r2SCAN predicts that SrNH (Pnma) has a modulus of rigidity (G) of 34.0 GPa, a Young's modulus (Y) of 84.6 GPa, a transverse contraction ratio of 0.25, a density of 4.10 g/cc, an inverse volume compressibility of 52.3 GPa and a universal elastic anisotropy index of 0.76.
r2SCAN predicts that Zn4Cu2Sr9O14 (C2/m) has a density of states effective mass for electrons of 0.67 mₑ, an effective conduction band density of states (300 K) of 1.4e+19 cm^-3, an energy separation to the next conduction band of 0.63 eV, a hole effective mass of 14 mₑ, a valence-band density-of-states effective mass of 9.2 mₑ and an effective valence band density of states (300 K) of 7e+20 cm^-3.
r2SCAN gives AlPt4La2Ge3 (P-4m2) a reflectance trough wavelength of 530 nm and a R_min at the reflectivity dip of 40 %.
r2SCAN+U shifted to the HSE06 gap gives Fe3VP4O16 (Pm) a calculated absorption onset relative to the band gap of 0.11 eV, a lowest photon energy with direct absorption coefficient α_dir ≥ 10 μm⁻¹ of 4.21 eV, a direct contribution to the absorption coefficient at 589 nm of 0.00 per μm and a theoretical maximum power conversion efficiency of a 0.5 μm thick solar cell from direct absorption of 10.7 %.